Simulation summary

PBE0-D3(BJ)//ωB97X-D3(BJ) run on gas-phase dissociative ionization e⁻ + GaMe(tBu) → Ga(tBu)⁺ + CH3 + 2 e⁻ (remark: not checked against measurements) finished: thermochemical threshold at 0 K = 8.17 eV
non-spin-polarized r²SCAN+rVV10//rev-vdW-DF2 run on reaction CH3CH2CH2CH2* → CH3CH2CH2CH* + H* on tetragonal WSi2(112) (remark: the same calculation in rev-vdW-DF2 missed its lab check; these minima needn't be the lowest) finished: forward activation energy from the local minimum immediately preceding the transition state = 1.453 eV, reverse reaction barrier, Eb,rev, from the minimum reached by downhill relaxation from the TS to the product side = 0.110 eV